| compound | space group | system | method | remark | result |
|---|---|---|---|---|---|
| orthorhombic Mg2SiO4 (dimagnesium silicate) | Cmc21, no. 36 | Nb atom occupying a Si lattice site, 1 in 6 | PBEsol | - | computed gap between filled and empty levels 0.907 eV |
| trigonal InGaAl4As6 (indium gallium aluminum arsenide) | P3m1, no. 156 | neutral vacant As site (site 3 of 6), 48-atom cell | r2SCAN | doubtful: the moment doesn't fit the electron count, so bands are partly filled on this k-mesh | computed gap between filled and empty levels 0.000 eV |
| monoclinic PbCdSn2Se4 (lead cadmium tin selenide) | P2/m, no. 10 | - | HSE06 | - | computed gap between filled and empty levels 0.000 eV |
| monoclinic Ba6SSe5 | C2/m, no. 12 | Sb atom occupying a Se lattice site (site 2 of 3), 1 in 20 | HISS | - | computed gap between filled and empty levels 1.221 eV; net spin moment of the cell 1 μB; largest spin moment on one atom 0.605 μB |
| orthorhombic BaSi2 | Pnma | Cl substituting for Si (site 1 of 3), 3.12% Cl | LDA | - | computed gap between filled and empty levels 0.075 eV |
| rhombohedral As4Ga7P2Sb | R3m, no. 160 | Pb atom occupying a Ga lattice site (site 3 of 7), 1 in 21 | mBEEF | - | computed gap between filled and empty levels 0.000 eV |
| cubic gallium(III) nitride | - | Cr atom occupying a Ga lattice site, 6.25% Cr | PBEsol | - | computed gap between filled and empty levels 0.000 eV |
| Fr2AgBiI6 | Fm-3m | Sn substituting for Bi, 1 in 4 | PBEsol | - | computed gap between filled and empty levels 0.000 eV |
| rhombohedral B2CdGeO6 | R-3, no. 148 | Bi atom occupying a Cd lattice site, 1 in 4 | HSE06 | - | computed gap between filled and empty levels 0.000 eV |
| rhombohedral Sb2Se2Te | R3m, no. 160 | Ni atom occupying a Sb lattice site (next to 3 Se and 3 Te), 1 in 14 | LDA | doubtful: the moment doesn't fit the electron count, so bands are partly filled on this k-mesh | computed gap between filled and empty levels 0.000 eV |
| monoclinic K2Mn3S4 (potassium manganese sulfide) | P2/c, no. 13 | neutral vacant Mn site (site 2 of 2), 36-atom cell | PBEsol | not the ground state | computed gap between filled and empty levels 0.000 eV; computed widest gap near the Fermi level 0.260 eV |
| tetragonal Pb3Se2SnTe2 | P4mm, no. 99 | Ag atom occupying a Sn lattice site, 1 in 4 | HSE06 | - | computed gap between filled and empty levels 0.000 eV |
| trigonal Ba3Bi2Na3P | P31m, no. 157 | neutral P self-interstitial, 27-atom cell | HSE06 | - | computed gap between filled and empty levels 0.351 eV; net spin moment of the cell 1 μB; largest spin moment on one atom 0.190 μB |
| rhombohedral As4Se3 (tetraarsenic triselenide) | R-3m, no. 166 | - | HSE06+D3(BJ) | - | computed gap between filled and empty levels 0.000 eV |
| orthorhombic Ba5Pd2Sn intermetallic | Fmmm, no. 69 | - | HSE06 | - | computed gap between filled and empty levels 0.000 eV |
| GaAs (gallium(III) arsenide) | - | Sb atom occupying a Ga lattice site, 6.25% Sb | PBE0 | - | computed gap between filled and empty levels 0.701 eV |